Simulation summary

ReSSe (No. 164), biaxially strained by +2% in the (0001) plane by r2SCAN+rVV10 → density of states within about 0.2 eV of the Fermi level 0.702 states/eV per atom
TaWMo2 (P2/m), -2% biaxial strain in the (001) plane by r2SCAN meta-GGA → density of states within about 0.2 eV of the Fermi level 0.397 states/eV per atom, mean Fermi velocity 7.731 10⁵ m/s, energy relative to the unstrained cell 18.70 meV/atom, mean in-plane stress, positive in tension -9.146 GPa
MnCoPtNi (Pmmm), +3% biaxial strain in the (001) plane by GGA-PBE → density of states within about 0.2 eV of the Fermi level 1.109 states/eV per atom, mean Fermi velocity 2.899 10⁵ m/s, spin polarisation near the Fermi level -28.91 %, largest spin moment on one atom 3.284 μB, energy relative to the unstrained cell 11.72 meV/atom, mean in-plane stress, positive in tension 5.445 GPa
V6RuGe (No. 200) by revTPSS → density of states within about 0.2 eV of the Fermi level 0.898 states/eV per atom